shorted MIM structure with ruthenium-terminated RuAl(001) plates and a (001)-oriented P4mm KNbO3 insulator, 17 cation planes thick, ending in NbO2, CsCl-type RuAl strained to fit the film, abrupt single-domain model, at the interface that the polarization points toward
functional: r2SCAN+rVV10
remark: not checked against measurements; the electrode is strained by up to 5.8%
vertical distance between the outermost film cations and the electrode's surface plane: 1.95 Å
buckling of the interfacial electrode plane: 0.00 Å
net Bader charge on the half of the electrode adjacent to the interface: 0.21 e/nm²
average Bader charge of the film's outermost O atoms: -1.16 e
signed distance from the film's outermost cation plane to its outermost oxygen atom (outward positive): -0.13 Å

reaction Si(SiCl3)Cl2(g) + e⁻ → Si(SiCl3)Cl⁻(g) + Cl(g)
functional: B2GP-PLYP-D3(BJ)//ωB97X-D3(BJ)
remark: not checked against measurements
thermochemical threshold Eth(0 K): 1.16 eV